First-principles data

F6 Pt1 Tl2 [P-3m1, no. 164]
functional: HSE06
computed band gap E_g: 3.9 eV

Ba3 Bi1 Na3 Sb2 [P-62m, no. 189], +3.6% shear strain between [11-20] and [0001]
functional: GLLB-SC
electron band mass: 0.25 m_e

As1 Li2 S4 Tl1 [I-42m, no. 121], +1.5% biaxial strain in the (100) plane, other dimensions held
functional: PET-OMat-S (machine-learned potential)
energy difference ΔE with respect to the unstrained lattice: 1.874 meV per atom
avg. in-plane stress (+ = tension): 0.817 GPa

Ir4 Ta3 Ti1 [P4/mmm, no. 123]
functional: r2SCAN
formation energy per atom: -0.7 eV per atom

La3Sb2Te [P63/mmc]
functional: PET-MAD-S 1.6 (machine-learned potential)
Hill-averaged shear modulus G_H: 26.64 GPa
aggregate Young's modulus Y (VRH): 68.03 GPa
elastic stiffness coefficient c11: 77.44 GPa
elastic stiffness coefficient c12: 33.08 GPa
elastic stiffness coefficient c13: 38.85 GPa
elastic stiffness coefficient c33: 82.27 GPa

Bi2 O4 Sr1 [C2/m, no. 12]
functional: LDA
remark: doubtful: it includes the strain energy of another functional's geometry
formation energy per atom: -1.9 eV per atom

L21 MnCo2Sb
functional: HSE06
atomic volume: 13 Å^3/atom

As1 Fe1 O4 [I41/a, no. 88], at 6 GPa
functional: HSE12
net spin moment: 0.8 μB/atom